Q: What does r2SCAN+D3(BJ) give for BiSeI (P21/m, No. 11)?
A: The onset energy of strong light absorption (abs. coeff. 10/μm) is 2.448 eV, the optical reflectivity at a wavelength of 589 nm is 34.16 %, the refractive index at 589 nm is 3.808, the k at 589 nm is 0.134, the refractive index at 193 nm is 0.657 and the k at 193 nm is 1.407.

Task: estimate the GW (G₀W₀@PBEsol) result for RbK2AsF6 (Fm-3m, No. 225).
Answer: onset energy of strong light absorption (abs. coeff. 10/μm) 6.640 eV, optical reflectivity at a wavelength of 589 nm 3.514 %, refractive index at 589 nm 1.461, k at 589 nm 0.000, refractive index at 193 nm 1.801 and k at 193 nm 0.001

Task: estimate the r2SCANh result for InCu3BaS4 (Ama2, No. 40).
Answer: onset energy of strong light absorption (abs. coeff. 10/μm) 2.878 eV, optical reflectivity at a wavelength of 589 nm 23.39 %, refractive index at 589 nm 2.871, k at 589 nm 0.067, refractive index at 193 nm 2.553 and k at 193 nm 1.580

Task: estimate the DFT (PBEsol) result for Cu2CdSiSe4 (I-42m) (on the lattice of Cu2CdGeSe4).
Answer: onset energy of strong light absorption (abs. coeff. 10/μm) 1.615 eV, optical reflectivity at a wavelength of 589 nm 31.12 %, refractive index at 589 nm 3.269, k at 589 nm 0.872, refractive index at 193 nm 1.925 and k at 193 nm 2.048

Task: estimate the EV93 result for rhombohedral TaBiBa2O6 (under 6 GPa).
Answer: onset energy of strong light absorption (abs. coeff. 10/μm) 3.431 eV, optical reflectivity at a wavelength of 589 nm 17.46 %, refractive index at 589 nm 2.436, k at 589 nm 0.000, refractive index at 193 nm 1.951 and k at 193 nm 1.547

Q: What does revPBE0 give for As4Se2S3 (C2/c, No. 15) (uniaxial strain ε = -1.2% along [100])?
A: The onset energy of strong light absorption (abs. coeff. 10/μm) is 2.860 eV, the optical reflectivity at a wavelength of 589 nm is 26.55 %, the refractive index at 589 nm is 3.126, the refractive index at 193 nm is 2.272 and the k at 193 nm is 1.805.

Q: What does HLE16 give for SnS2 (P-6m2)?
A: The onset energy of strong light absorption (abs. coeff. 10/μm) is 2.538 eV, the optical reflectivity at a wavelength of 589 nm is 24.46 %, the refractive index at 589 nm is 2.956, the k at 589 nm is 0.058, the refractive index at 193 nm is 2.725 and the k at 193 nm is 1.632.
In experiments on SnS2 (P-3m1), the refractive index is 2.16 (along c).

Q: What does GW (G₀W₀@HSE06) give for B4BiAsSb2 (Amm2) (+1.6% biaxial strain in the (001) plane)?
A: The onset energy of strong light absorption (abs. coeff. 10/μm) is 2.991 eV, the optical reflectivity at a wavelength of 589 nm is 31.90 %, the refractive index at 589 nm is 3.594, the k at 589 nm is 0.069, the refractive index at 193 nm is 2.198 and the k at 193 nm is 3.181.

Q: What does r2SCAN+rVV10 give for PtHfS3Te (P3m1, No. 156) (uniaxial strain ε = +1.5% along [0001])?
A: The onset energy of strong light absorption (abs. coeff. 10/μm) is 1.458 eV, the optical reflectivity at a wavelength of 589 nm is 37.09 %, the refractive index at 589 nm is 3.497, the k at 589 nm is 1.418, the refractive index at 193 nm is 2.314 and the k at 193 nm is 2.010.

Task: estimate the HSE06 hybrid DFT result for NiCaF6 (R-3, No. 148) (+1.2% equibiaxial strain in (11-20)).
Answer: onset energy of strong light absorption (abs. coeff. 10/μm) 4.557 eV, optical reflectivity at a wavelength of 589 nm 5.984 %, refractive index at 589 nm 1.648, k at 589 nm 0.000, refractive index at 193 nm 2.111 and k at 193 nm 0.005

Task: estimate the PBE0 result for SeO2 (Pmc21, No. 26) (-1.5% equibiaxial strain in (100)).
Answer: onset energy of strong light absorption (abs. coeff. 10/μm) 6.413 eV, optical reflectivity at a wavelength of 589 nm 10.74 %, refractive index at 589 nm 1.975, k at 589 nm 0.000, refractive index at 193 nm 3.024 and k at 193 nm 0.150
Experiment gives unstrained SeO2 (P42/mbc) a refractive index of 1.76 (at 589 nm).

Q: What does r2SCAN-L give for HgAg2SiSSe3 (Cm, No. 8)?
A: The onset energy of strong light absorption (abs. coeff. 10/μm) is 1.822 eV, the optical reflectivity at a wavelength of 589 nm is 30.37 %, the refractive index at 589 nm is 3.240, the k at 589 nm is 0.797, the refractive index at 193 nm is 2.001 and the k at 193 nm is 1.549.

Task: estimate the DFT (PBEsol) result for CuNaSe (Cmme, No. 67) (+2% equibiaxial strain in (001)).
Answer: onset energy of strong light absorption (abs. coeff. 10/μm) 2.770 eV, optical reflectivity at a wavelength of 589 nm 22.24 %, refractive index at 589 nm 2.785, k at 589 nm 0.007, refractive index at 193 nm 1.426 and k at 193 nm 1.422

Q: What does DFT (PBEsol) give for PbCaK2Br6 (Fm-3m, No. 225)?
A: The onset energy of strong light absorption (abs. coeff. 10/μm) is 3.887 eV, the optical reflectivity at a wavelength of 589 nm is 11.58 %, the refractive index at 589 nm is 2.032, the k at 589 nm is 0.000, the refractive index at 193 nm is 1.410 and the k at 193 nm is 1.052.

Task: estimate the DFT (PBEsol) result for HfBa2GeO6 (P4/mmm, No. 123).
Answer: onset energy of strong light absorption (abs. coeff. 10/μm) 4.239 eV, optical reflectivity at a wavelength of 589 nm 15.48 %, refractive index at 589 nm 2.297, k at 589 nm 0.000, refractive index at 193 nm 2.270 and k at 193 nm 1.208

Task: estimate the r2SCAN-L result for In2GaPAs2 (Pm).
Answer: onset energy of strong light absorption (abs. coeff. 10/μm) 1.829 eV, optical reflectivity at a wavelength of 589 nm 39.47 %, refractive index at 589 nm 4.127, k at 589 nm 0.991, refractive index at 193 nm 1.104 and k at 193 nm 2.480

Task: estimate the r2SCAN meta-GGA result for Y2Sc2InN5 (C2/m).
Answer: onset energy of strong light absorption (abs. coeff. 10/μm) 2.336 eV, optical reflectivity at a wavelength of 589 nm 29.85 %, refractive index at 589 nm 3.394, k at 589 nm 0.212, refractive index at 193 nm 2.424 and k at 193 nm 1.612

Task: estimate the PBE0 result for AlInCu2SSe3 (P1, No. 1).
Answer: onset energy of strong light absorption (abs. coeff. 10/μm) 3.290 eV, optical reflectivity at a wavelength of 589 nm 21.58 %, refractive index at 589 nm 2.735, k at 589 nm 0.000, refractive index at 193 nm 2.784 and k at 193 nm 1.452

Task: estimate the r2SCAN meta-GGA result for SrO2 (Pnma, No. 62) (-1.6% equibiaxial strain in (001)).
Answer: onset energy of strong light absorption (abs. coeff. 10/μm) 6.633 eV, optical reflectivity at a wavelength of 589 nm 6.918 %, refractive index at 589 nm 1.714, k at 589 nm 0.000, refractive index at 193 nm 1.930 and k at 193 nm 0.145

Q: What does DFT (PBEsol) give for SnCaO3 (P4/mbm, No. 127) (cell parameters taken from CaZrO3)?
A: The onset energy of strong light absorption (abs. coeff. 10/μm) is 3.401 eV, the optical reflectivity at a wavelength of 589 nm is 16.08 %, the refractive index at 589 nm is 2.336, the k at 589 nm is 0.071, the refractive index at 193 nm is 2.300 and the k at 193 nm is 1.156.

Task: estimate the r2SCAN+rVV10 result for YGa2ScN4 (Pmm2, No. 25).
Answer: onset energy of strong light absorption (abs. coeff. 10/μm) 3.406 eV, optical reflectivity at a wavelength of 589 nm 21.06 %, refractive index at 589 nm 2.696, k at 589 nm 0.000, refractive index at 193 nm 2.057 and k at 193 nm 1.649

Q: What does HSE06 hybrid DFT give for Cd2PbRb2Se4 (C2/m, No. 12) (under 4 GPa)?
A: The onset energy of strong light absorption (abs. coeff. 10/μm) is 3.231 eV, the optical reflectivity at a wavelength of 589 nm is 21.52 %, the refractive index at 589 nm is 2.731, the k at 589 nm is 0.000, the refractive index at 193 nm is 1.862 and the k at 193 nm is 1.617.

Task: estimate the r2SCAN+D3(BJ) result for PF3 (Ama2).
Answer: onset energy of strong light absorption (abs. coeff. 10/μm) 6.437 eV, optical reflectivity at a wavelength of 589 nm 3.592 %, refractive index at 589 nm 1.468, k at 589 nm 0.000, refractive index at 193 nm 2.188 and k at 193 nm 0.121

Q: What does r2SCAN meta-GGA give for GaAl3P4S12Se4 (P1, No. 1)?
A: The onset energy of strong light absorption (abs. coeff. 10/μm) is 3.618 eV, the optical reflectivity at a wavelength of 589 nm is 19.08 %, the refractive index at 589 nm is 2.551, the k at 589 nm is 0.000, the refractive index at 193 nm is 2.284 and the k at 193 nm is 1.507.

Q: What does rMGGAC give for AlGaSe2 (P-6m2, No. 187) (-3% equibiaxial strain in (0001))?
A: The onset energy of strong light absorption (abs. coeff. 10/μm) is 3.220 eV, the optical reflectivity at a wavelength of 589 nm is 20.49 %, the refractive index at 589 nm is 2.654, the k at 589 nm is 0.000, the refractive index at 193 nm is 2.588 and the k at 193 nm is 2.005.

Task: estimate the HSE06 hybrid DFT result for MgTe (P42/mnm, No. 136) (uniaxial strain ε = +1% along [100]).
Answer: onset energy of strong light absorption (abs. coeff. 10/μm) 4.195 eV, optical reflectivity at a wavelength of 589 nm 15.66 %, refractive index at 589 nm 2.310, k at 589 nm 0.000, refractive index at 193 nm 2.172 and k at 193 nm 2.129

Q: What does rev-vdW-DF2 give for GaBi3S3Te3 (Pm, No. 6)?
A: The onset energy of strong light absorption (abs. coeff. 10/μm) is 1.410 eV, the optical reflectivity at a wavelength of 589 nm is 53.24 %, the refractive index at 589 nm is 5.124, the k at 589 nm is 2.515, the refractive index at 193 nm is 1.136 and the k at 193 nm is 1.386.

Q: What does HSE06 hybrid DFT give for Zn3BeHg2Mg2S8 (Pm, No. 6)?
A: The onset energy of strong light absorption (abs. coeff. 10/μm) is 3.671 eV, the optical reflectivity at a wavelength of 589 nm is 18.75 %, the refractive index at 589 nm is 2.527, the k at 589 nm is 0.025, the refractive index at 193 nm is 2.669 and the k at 193 nm is 1.178.

Task: estimate the r2SCAN meta-GGA result for PbSnSr8O12 (R-3, No. 148) (uniaxial strain ε = -1% along [11-20]).
Answer: onset energy of strong light absorption (abs. coeff. 10/μm) 3.562 eV, optical reflectivity at a wavelength of 589 nm 11.71 %, refractive index at 589 nm 2.041, k at 589 nm 0.000, refractive index at 193 nm 2.126 and k at 193 nm 0.941

Q: What does DFT (PBEsol) give for Li2AgAsSeS3 (Cm)?
A: The onset energy of strong light absorption (abs. coeff. 10/μm) is 1.622 eV, the refractive index at 589 nm is 2.355, the refractive index at 193 nm is 2.368 and the k at 193 nm is 1.847.

Q: What does HSE06 hybrid DFT give for BiScO4 (Cmmm, No. 65) (-0.5% equibiaxial strain in (010))?
A: The onset energy of strong light absorption (abs. coeff. 10/μm) is 3.711 eV, the optical reflectivity at a wavelength of 589 nm is 13.47 %, the refractive index at 589 nm is 2.160, the k at 589 nm is 0.001, the refractive index at 193 nm is 2.140 and the k at 193 nm is 0.443.

Q: What does DFT (PBEsol) give for Li6Pb4TaNbN8 (C2) (on the lattice of Li6Ba4TaNbN8)?
A: The onset energy of strong light absorption (abs. coeff. 10/μm) is 1.966 eV, the optical reflectivity at a wavelength of 589 nm is 33.09 %, the refractive index at 589 nm is 3.613, the k at 589 nm is 0.564, the refractive index at 193 nm is 1.498 and the k at 193 nm is 2.181.